First-principles data

Compound  Symmetry  Method  Remark  Energy relative to the composition-weighted average of MgZn₂CdS₂Se₂ and MgZn₂CdTe₂Se₂ in their Pm forms [meV atom⁻¹]
MgZn2CdTeSSe2  Pm  MS2  doubtful: it includes the strain energy of another functional's geometry  22.03